Simulation summary

the reaction of surface-bound Mo(NH2)Br2 with one hydrogen adatom that leaves Mo(NH2)Br and HBr adsorbed on the Mo/N-terminated (001) face of beta-phase Mo2N was studied in rev-vdW-DF2 (remark: this method puts whole depositions too far uphill; the program warned about an electronic state), where its energy change of the surface reaction, each species adsorbed on its own equals 1.63 eV.
The etch step (*Ge)SiF3 + F2(g) → *GeF + SiF4(g) (F2 breaking the last Si-Ge back bond; once the site has reacted with 2 F2) on Si0.5Ge0.5(100)-(2×1) with one F per dimer atom (initial bond lengths at one Si site: Si–F 1.56, 1.59, 1.59 Å, Si–Ge 2.36 Å, cell area 1.22 nm²) was studied in r2SCAN+rVV10 (remark: not checked against measurements; one random arrangement of the alloy), where its ΔE_rxn (separated reactants → separated products) equals -6.85 eV.
Within r2SCAN+rVV10//rev-vdW-DF2, MoO2Cl2* + SiH3* → MoO2Cl* + SiH3Cl* on Mo5Si3(110) (Si termination) (remark: this method puts whole depositions too far uphill) is found to have an energy change of the surface reaction, each species adsorbed on its own of 0.08 eV.
The etch step HBr(g) → Br (on 1 Mg) + H (on 1 O) (HBr splitting its H-Br bond, starting over Mg and O) on clean (100) surface of MgO (1.41 nm² slab cell) was studied in ωB97M-V//r2SCAN+rVV10 (remark: not checked against measurements), where its ΔE from the separated reactants to the product equals -1.45 eV.
The reaction Si-C + H2O → Si-OH + H-C of one molecule with one Si-C bond in hydrogenated amorphous silicon carbonitride (SiCN:H) with 39% H (modelled as Si36N22C28H54) (mean over 3 typical bonds) was studied in rev-vdW-DF2 on r2SCAN+rVV10 geometries (remark: the same calculation in r2SCAN+rVV10 missed its lab check on reaction energies; the glass is a bond-switching model), where its E(product) − E(empty glass) − E(free molecule) equals 0.63 eV.
Within optB88-vdW//r2SCAN+rVV10, the reaction aniline → NHPh* + H* (by N-H scission, opening one of the surface's Si-Si bonds) on Si(100)-(2×1), with one Cl on each dimer atom (1.18 nm² cell) (remark: not checked against measurements) is found to have an energy of the adsorbed products relative to the separated reactants, with surface annealing of 0.02 eV.
the reaction NH* + O* → OH* + N* on Al-terminated γ-TiAl(110) was studied in r2SCAN+rVV10//rev-vdW-DF2 (remark: not checked against measurements; the slab's lower magnetic state isn't used), where its energy change of the surface reaction, each species adsorbed on its own equals 0.59 eV.
The reaction HfCl4 → HfCl3* + Cl* on bare Cu(110) (1.08 nm² cell) was studied in RPBE//r2SCAN+rVV10 (remark: not checked against measurements), where its energy of the adsorbed products relative to the separated reactants, with surface annealing equals 0.15 eV.
TiBr4(ads) → TiBr3(ads) + Br(ads) on TiN(100) with mixed N/Ti termination was studied in RPBE//rev-vdW-DF2 (remark: this method puts whole depositions too far uphill), where its energy change of the surface reaction, each species adsorbed on its own equals 0.48 eV.
the reaction CH2NC(CH3)NC* + O* → CHNC(CH3)NC* + OH* on the Rh(111) surface was studied in optB88-vdW//rev-vdW-DF2 (remark: not checked against measurements), where its energy change of the surface reaction, each species adsorbed on its own equals 0.06 eV.
The reaction OH* + CF3C2H4SH → C3H4F3S* + H2O on methylated amorphous SiO2 (a model of SiOCH), with 2.8 Si-CH3 and 1.4 OH per nm² (1.45 nm² cell) was studied in rev-vdW-DF2//r2SCAN+rVV10 (remark: not checked against measurements; one patch of a glass that a learned potential made; the slab may have a lower form), where its reaction energy from the separated reactants to the adsorbed products equals 0.08 eV, its ΔE_rxn (separated reactants → separated products) equals 0.41 eV, its annealed-surface reaction energy, separated reactants to separated products equals 0.28 eV and its energy required to desorb the gaseous product equals 0.33 eV.
The etch step HBr(g) → Br (on 3 W) + H (on 3 W) (HBr breaking its H-Br bond) on bare WC(0001), ending in W (0.88 nm² slab cell) was studied in RPBE//r2SCAN+rVV10 (remark: not checked against measurements), where its ΔE from the separated reactants to the product equals -2.59 eV.
Within ωB97M-V//r2SCAN+rVV10, the reaction Ru(tmm)(CO)3 → Ru(tmm)(CO)2* + CO (Ru(tmm)(CO)3 = tricarbonyl(trimethylenemethane)ruthenium) at a full inhibitor layer of HCOOH (bound by HCOOH + NH2* → CHO2* + NH3; 4.3 per nm²) on NH2/NH-terminated amorphous Si3N4 (4.3 NH2/nm², 4.3 NH/nm²) (in-plane cell area 1.16 nm²) (remark: not checked against measurements; its edge-sharing tetrahedra may be unusually reactive; one patch of a glass that a learned potential made; the slab has a lower form) is found to have a reaction energy from the separated reactants to the adsorbed products of 0.25 eV and a ΔE_rxn (separated reactants → separated products) of 0.57 eV.
Within RPBE//rev-vdW-DF2, the reaction ScI3* → ScI2* + I* on Sc/Si-terminated ScSi(010) (axes c < a < b) (remark: this method puts whole depositions too far uphill; the program warned about an electronic state) is found to have an energy change of the surface reaction, each species adsorbed on its own of 0.24 eV.
the reaction RuCl2* + H* → RuCl* + HCl* on the Ru(0001) surface was studied in optB88-vdW//rev-vdW-DF2 (remark: this method puts whole depositions too far uphill), where its energy change of the surface reaction, each species adsorbed on its own equals 1.63 eV.
the reaction iPr-dad* → CH3CH(CH3)NCHCHNC(CH3)CH3* + H* on Ni/Si-terminated NiSi(111) (iPr-dad: 1,4-diisopropyl-1,4-diazabutadiene) was studied in RPBE//rev-vdW-DF2 (remark: not checked against measurements; the surface itself rearranges), where its energy change of the surface reaction, each species adsorbed on its own equals 0.18 eV.
Within r2SCAN+rVV10//rev-vdW-DF2, the carbon-depositing step CH3C* → CH3* + C* on the (111) face of platinum (remark: not checked against measurements) is found to have an energy change of the surface reaction, each species adsorbed on its own of 0.73 eV.
Within rev-vdW-DF2, SiFN(CH3)2* → SiN(CH3)2* + F* on the Si-terminated NbSi2(10-12) surface (remark: not checked against measurements) is found to have an energy change of the surface reaction, each species adsorbed on its own of 0.10 eV.
Within r2SCAN+rVV10, the reaction O-H* + HfCp2Me2 → O-Hf(C5H5)Me2* + CpH (HfCp2Me2 = bis(cyclopentadienyl)dimethylhafnium) on non-crystalline Ta2O5 with 4.7 surface OH groups per square nanometer (in-plane cell area 1.27 nm²) (remark: not checked against measurements; one patch of a glass that a learned potential made; the slab has a lower form) is found to have a reaction energy from the separated reactants to the adsorbed products of -1.31 eV, a ΔE_rxn (separated reactants → separated products) of -0.52 eV, an annealed-surface reaction energy, separated reactants to separated products of -0.64 eV and an energy required to desorb the gaseous product of 0.79 eV.
CCCC* → CCC* + C* on Ru/Si-terminated RuSi(110) (CsCl structure) was studied in RPBE//rev-vdW-DF2 (remark: not checked against measurements; the surface itself rearranges), where its energy change of the surface reaction, each species adsorbed on its own equals 0.35 eV.
Within rev-vdW-DF2//r2SCAN+rVV10, the etch step (*Ge)GeCl3 → *GeCl + GeCl2(g) (GeCl2 leaving; once the site has reacted with 2 HCl) on Ge(111):Cl with one Cl per top Ge (1.25 nm² slab cell) (remark: r2SCAN+rVV10 missed its lab check on desorption; includes the strain of a crowded layer) is found to have a ΔE to the separated products of -0.24 eV and a ΔE_des of the gaseous product of 0.32 eV.
AlF2(ads) → AlF(ads) + F(ads) on IrAl(110) with mixed Al/Ir termination was studied in optB88-vdW//rev-vdW-DF2 (remark: this method puts whole depositions too far uphill), where its energy change of the surface reaction, each species adsorbed on its own equals 0.83 eV.
dissociation of cyclic CH(SiI3)CHCHCHCH* into (Cp)* + SiI3* on Si-terminated NiSi2(111) was studied in r2SCAN+rVV10//rev-vdW-DF2 (remark: not checked against measurements), where its energy change of the surface reaction, each species adsorbed on its own equals -0.30 eV.
Within rev-vdW-DF2, CH2NH* → CH2N* + H* on the Si-terminated CoSi2(111) surface (remark: not checked against measurements) is found to have an energy change of the surface reaction, each species adsorbed on its own of 0.15 eV.